Calculated properties

compound	symmetry	method	result
TaNi2Ir	Cmcm	r²SCAN	density ρ 15.68 g/cm^3; E_compound − E_competing phases -18 meV per atom; E_coh 6.56 eV/atom; Fermi-level density of states 0.28 per eV per atom
Ca₂FeGaO₆	P2₁/c, #14	r2SCAN+rVV10	density ρ 4.82 g/cm^3; E_compound − E_competing phases -5 meV per atom; E_coh 5.34 eV/atom